Computed values

SevenNet-0 (machine-learned potential) run on Ba5 P2 Sb1 (space group Fmmm), neutral barium-site vacancy (4-fold site), 32-atom cell, from the pure elements finished: formation energy = 0.96 eV
DFT (r2SCAN) run on Al1 B1 P2 (space group Pmn21), neutral phosphorus-site vacancy (4-fold site), 32-atom cell finished: total spin magnetic moment of the cell = 1 μ_B, max. atomic spin moment m_s = 0.295 μ_B